Compound  Symmetry  Case  Theory  Result
tetragonal VRuCoGa  P4mm  -  MVS  electronic density of states near the Fermi level (within about 0.2 eV) 0.608 states/eV per atom; mean Fermi velocity ⟨vF⟩ 1.896 10⁵ m/s; electron spin polarization in an energy window around EF 81.10 %; largest local spin magnetic moment μ_spin 1.064 Bohr magnetons
BaLa2Co  P-3m1  -  mBEEF  electronic density of states near the Fermi level (within about 0.2 eV) 1.006 states/eV per atom; mean Fermi velocity ⟨vF⟩ 2.632 10⁵ m/s
monoclinic TiMnS4  P2/m  -  PBEsol+SOC  electronic density of states near the Fermi level (within about 0.2 eV) 0.223 states/eV per atom; largest local spin magnetic moment μ_spin 2.757 Bohr magnetons; maximum magnitude of the site-projected orbital moment 0.003 Bohr magnetons
monoclinic Hf3Ta2S2Se8  Cm  freestanding sheet, 2 monolayers  r2SCAN+D3(BJ)  electronic density of states near the Fermi level (within about 0.2 eV) 0.317 states/eV per atom